Simulation summary

When SnSr2S3 (Immm) is calculated with r²SCAN+rVV10 shifted to the HSE06 gap, the calculated blueshift of the absorption onset from the bandgap is 0.13 eV, the E_onset (direct absorption, α = 10/μm) is 2.21 eV, the optical absorption coefficient for vertical transitions at a wavelength of 589 nm is 0.00 per μm and the limiting efficiency of a 0.5-micrometre-thick solar cell based on the direct absorption spectrum is 17.5 %.